At the r²SCAN+SOC level, Au2CuAsTe4 in I-42m, tetragonal shows an enthalpy of formation of 0.01 eV per atom.

At the LDA level, Mg2HgZnTe2Se2 in Pmm2 shows an enthalpy of formation of -0.66 eV per atom.